compound  space group  theory  volume [Å³/atom]
AgCoSe2  R-3m, #166  DFT-r2SCAN  20.1
Cs2Pr2ZrSe6  C2/m, #12  r2SCAN+rVV10  35.1
ScHf2TiN4  P2/m  DFT-r2SCAN  11.1
K2PbCu2Br6  C2/m, #12  r2SCAN+rVV10  31.8
C13H20O3  P-1, #2  r2SCAN+rVV10  7.7
Co2Ni9Pd  P4/mmm, #123  DFT-r2SCAN  11.0
La4PtO7  C2/m, #12  DFT-r2SCAN  15.6
Y3Zr  P-6m2, #187  DFT-r2SCAN  30.6
Y4Pd3Zn  Pmm2, #25  DFT-r2SCAN  22.6
LiSr2AgO4  P4/mmm, #123  DFT-r2SCAN  13.8
Ti4NbTe8  C2/m, #12  r2SCAN+rVV10  26.1
Sr2CuRuO6  I4/m, #87  r2SCAN+U  12.2
Li3CoMnO6  C2, #5  r2SCAN+U  9.0
BaMn3As3  P6_3/m, #176  DFT-r2SCAN  22.1
LuNiZn4  P-6m2  DFT-r2SCAN  15.3
CsAuGa2  Cmcm  DFT-r2SCAN  29.1
AgCu5F12  P-1, #2  DFT-r2SCAN  12.0
C16H15N5O  P-1  r2SCAN+rVV10  9.1
Mn8O13F3  P1  r2SCAN+U  9.8
BaNi2In  R-3m  DFT-r2SCAN  23.3
CsNaZrCl6  P-31c, #163  r2SCAN+rVV10  34.0
PmCu3S3  R-3, #148  DFT-r2SCAN  18.1
Sr2Pd4PtBi3  P-4m2, #115  DFT-r2SCAN  23.8
Zr3S  I-4, #82  DFT-r2SCAN  19.5
Na2PmSmS4  P2/m, #10  DFT-r2SCAN  23.9
ScCoIn  Cmcm, #63  DFT-r2SCAN  17.9
Na3Ag2IrO6  C2/m, #12  DFT-r2SCAN  12.5
Y2IrAl8  P4/mmm  DFT-r2SCAN  18.5
RhPt9Ga2  P4/mmm, #123  DFT-r2SCAN  15.0
C8H18Cl2N2PtS2  P-1, #2  r2SCAN+rVV10  10.6
C15H16N2O2  P-1, #2  r2SCAN+rVV10  9.1
Sc2Ga3  Fdd2, #43  DFT-r2SCAN  18.3